Simulation summary

DFT-PBEsol run on trigonal TaMo2N3 (space group P-31m), neutral vacant Mo site (site 1 of 3), 36-atom supercell (remark: doubtful: the average over energy may be far from the value at the Fermi level itself, and can even change the other way) finished: density of states within about 0.4 eV of the Fermi level = 0.359 states/eV per atom
PET-OMat-S (machine-learned potential) run on CaAg4P2 (space group P42/mnm) finished: elastic constant C44 = 30.28 GPa, Poisson's ratio (Hill average) = 0.342, longitudinal speed of sound in a polycrystal = 4.141 km/s, transverse speed of sound in a polycrystal = 2.031 km/s, elastic Debye temperature = 254.7 K
HSEsol run on orthorhombic Ta4W3Ru (space group Pmmm), neutral vacant W site (site 2 of 2), 32-atom supercell finished: density of states within about 0.4 eV of the Fermi level = 0.491 states/eV per atom
DFT-r2SCAN run on orthorhombic LaAuS2 (space group Pmma) (remark: doubtful: the gap is so narrow that the bands may be inverted) finished: hole mass (harmonic mean over directions) = 0.524 m_e
DFT-PBEsol run on triclinic Pt4Pd5In4 (space group P-1), In-site Ga, substitution level 1/8 finished: density of states within about 0.4 eV of the Fermi level = 0.437 states/eV per atom
DFT (LDA) run on Ca2TeCl2 (space group P-3m1), Se substituting for Te, 1 in 6 (remark: doubtful: it includes the strain energy of another functional's geometry) finished: substitution energy = -0.11 eV
DFT-HSE06 run on Fe2Al, thin (0001)-oriented layer, roughly 10 Å in thickness, a {111} face of the cubic parent, outermost iron substituted with manganese finished: density of states within about 0.2 eV of the Fermi level = 0.310 states/eV per atom, spin polarisation near the Fermi level = 2.57 %, largest spin moment on one atom = 4.051 μB
HSE06@PBE run on BiSbS2I2 (space group Pmn21), sheet, 1 layer finished: electron affinity = 3.71 eV
N12 run on MgAu2AgAl2 (space group P-3m1) finished: density of states within about 0.2 eV of the Fermi level = 0.261 states/eV per atom
HSEsol run on CsCu4S3 (space group P4/mmm) finished: density of states within about 0.4 eV of the Fermi level = 0.338 states/eV per atom
DFT-r2SCAN run on cubic Co5Se8 (space group F-43m), (001) surface plane, film thickness 9.7 Å finished: mean distance to the nearest neighbour = 2.255 Å, distance between the film's outermost nuclei = 7.200 Å, shortest distance between two atoms = 2.215 Å
DFT-HSE06 run on triclinic Cs3Ca3SeI8 (space group P1), near configuration (remark: doubtful: the reference from which the result counts may be unsound) finished: interaction energy of the pair (negative for attraction) = -1.425 eV